| Crystal | Symmetry | System | Theory | Result |
|---|---|---|---|---|
| ThSnSb3 | P4/nmm | (001) surface | r2SCAN+rVV10 | work function Φ 4.54 eV |
| Y2ThGe2 | P4/mbm, tetragonal | - | r2SCAN | magnetic moment per atom 0.00 μB per atom |
| Al2O3: α-Al2O3 with 3 H added, in charge state +1, structure d5c7b5 | - | - | Our DFT code (PBEsol) | energy difference ΔE with respect to the starting configuration -2.56 eV |
| thortveitite-type Cd2As2O7 | C2/m | - | r2SCAN | magnetic moment per atom 0.00 μB per atom |
| GaAs doped to 10^19.9 cm⁻³ with beryllium, grown at 1000 °C in 10^−3.5 bar of hydrogen with the anion chemical potential a fraction 0.5 of the way from the anion-poor to the anion-rich limit, and subsequently annealed at 350 °C | - | - | VASP (PBEsol with hybrid band edges) | log₁₀(p/cm⁻³) 19.89; acceptor level E_A 0.0202 eV; common logarithm of the compensating charge per cubic centimetre 17.68; chemical-potential supersaturation -0.204 eV |
| YCuTe2 | P63mc, hexagonal | - | HSE06 | calculated minimum direct band gap 1.91 eV |
| AcIr4B4 | P42/n | interstitial H | PBEsol | binding energy of an extra hydrogen atom to the host lattice -0.66 eV; V(host + one H atom) − V(host) 3.0 Å3; change in total magnetization of the cell upon insertion of one H atom 0.00 Bohr magnetons |
| LiSbClF5 | P1, triclinic | - | r2SCAN+rVV10 | formation energy per atom -2.49 eV atom⁻¹ |